DFT results

bare CoSi2(111), ending in a Si-Co-Si trilayer, ordered monolayer of the carboxylic acid C5H10O2 (R-COOH → RCOO* + ½ H2, R = butyl)
functional: rev-vdW-DF2
remark: this kind of calculation missed its lab check; at one density or more, includes a rearrangement of the surface
energetically most favorable coverage on a per-molecule basis (out of 3.28, 4.1 and 5.47): 4.10 molecules/nm²

aqueous cleavage of the Si-O bond of SiF3-OSO2OH (a cluster model of SiO2 in sulfuric acid) by HF, 3 further explicit waters, etchant at 1 mol/L, associative path
functional: r2SCAN-D4/SMD//B3LYP-D4
remark: this method missed its lab check
ΔGIM relative to the sum of the isolated reactants (adduct intermediate, T = 25 °C): -69.5 kJ/mol
product-complex free energy at 25 °C, referenced to the free reactants: -65.6 kJ/mol

HfO2 (space group Pca21), Si on Hf's site next to Ta on Hf's site, charge +1, C1 symmetry, local vibrational mode: the 2nd highest of 3, mainly a stretch of O-Si
functional: r²SCAN
remark: its lab check passed, but had no case like this; the structure may be metastable in r2SCAN
Δω_harm (²⁸Si→³⁰Si at defect Si): -2.0 1/cm

gallium nitride (GaN), point defect Ta(i), net spin 1 μB at charge +2 and 0 μB at charge +1, in a metastable form at charge +2
functional: HISS
remark: the same atoms are lower as another defect; such values missed their lab check
full width at half maximum of the emission band at 0 K for electron capture at charge +2: 0.33 eV
emission FWHM at 0 K for hole capture in charge state +1: 0.29 eV

reaction Si3H8* + I* → SiH3SiH2SiH2* + HI* on Si-terminated Mo3Si(110) precovered with 5.9 I per nm², 1.35 nm² cell
functional: optB88-vdW//rev-vdW-DF2
remark: the same calculation in rev-vdW-DF2 missed its lab check on clean surfaces' barriers; the layer rearranges into a higher form than its reference, and a lower one may exist
reverse activation energy relative to the separately adsorbed products: 1.53 eV

HfO2/SiO2 on s-Si0.75Ge0.25(001) (pseudomorphic to Si), added N atom (bonded to 2 H at 1.00 to 1.01 Å and 1 Si at 1.70 Å; 0.3 Å into the amorphous SiO2 from the Si0.75Ge0.25/SiO2 interface at the channel's upper face) at a Si dangling bond (backed by one Ge, one O and one Si) with added NH2 (charge 0; 0.3 Å into the amorphous SiO2 from the Si0.75Ge0.25/SiO2 interface at the channel's upper face) in a stack
functional: HSE06
remark: one small model of the interface; the alloy is an ordered stand-in
q_N (IAO, ground state): -0.91 e

interstitial H in amorphous In-Sn-Zn oxide (In:Sn:Zn = 1:1:1), 18 sampled sites that can trap electrons, Fermi level at the conduction band minimum
functional: DD-PBE0
remark: a learned potential made the glass; not checked against measurements
fraction of sites with thermodynamically stable charge state +1: 100 %

amorphous phase of In-Ga-Zn-O with 3:1:2 cation stoichiometry, O atom (bonded to 1 In, 1 Ga and 2 Zn; 3.71 Å from the defect) at interstitial H (charge -1; as a hydroxyl; nearest metals Ga at 2.4 Å, Ga at 2.5 Å, In at 2.6 Å, In at 2.7 Å and Zn at 3.2 Å)
functional: LAK on r2SCAN geometries
remark: such values missed their lab check; a learned potential made the glass; it may ionize in a larger cell; metals trap two of the electrons, and in HSE06 such forms are almost never as stable as charge +1
nuclear quadrupole coupling constant C_Q of ¹⁷O: -1.97 MHz

substitutional nitrogen impurity (N_O) in amorphous In-Ga-Zn-O of composition In:Ga:Zn = 2:1:3, at an O site originally bonded to Ga at 1.86 Å, Zn at 1.95 Å, Ga at 1.95 Å
functional: HSE06
remark: a learned potential made the glass; not checked against measurements, and a related check on crystals missed; a single hole may be bound too weakly; one site in one model
effective electron–electron correlation energy U: -1.06 eV

OH-functionalized amorphous SiO2 (4.1 groups/nm²), reaction O-H* + O-Zr(OH)3* → (O)2Zr(OH)2* + H2O (condensation; following O-H* + ZrCl4 → O-ZrCl3* + HCl and then O-ZrCl3* + H2O → O-ZrCl2(OH)* + HCl and then O-ZrCl2(OH)* + H2O → O-ZrCl(OH)2* + HCl and then O-ZrCl(OH)2* + H2O → O-Zr(OH)3* + HCl; the grafted Zr is bonded to one O and one OH of the surface), 1.45 nm² cell
functional: r2SCAN+rVV10
remark: may be largely strain; one patch of a glass that a learned potential made
post-reaction HOMO level of the slab relative to E_vac (any gaseous by-product removed): -7.77 eV
slab LUMO energy relative to vacuum after the reaction step (any gaseous product removed): -1.75 eV
outward dipole of the supercell after the reaction and removal of any gaseous by-product, minus that of the pre-reaction surface: 0.18 e Å

α-Al2O3(0001) bearing 15.3 bridging OH per nm² (hydroxylated), reaction O-H* + NbF5 → O-NbF4* + HF (first ligand exchange), 1.37 nm² cell
functional: RPBE//r2SCAN+rVV10
remark: not checked against measurements; includes a rearrangement of the surface; other bonds change too
energy change on reactant adsorption (adsorbed minus separated): -0.43 eV

AlN(0001), with three F for every four top Al atoms, surface Al atom (bonded to 3 N, and to F of the adsorbate; 1.8 Å below the adsorbate-free surface's top heavy atom; one of 2 alike) beside intact adsorbed WF6, coverage 1.00 per nm²
functional: PBEsol ΔSCF on r2SCAN+rVV10 geometries
remark: its lab check passed, but had no case like this; the slab has an unscreened polarization field; the slab's own field lowers the top's lines by roughly 0.55 eV against the substrate's; its calibration, in a metal, may not carry over; a bond of the surface opens
Al 2p3/2 binding energy (referenced to the vacuum level of the adsorbate-free surface, calibrated to one measured line): 80.34 eV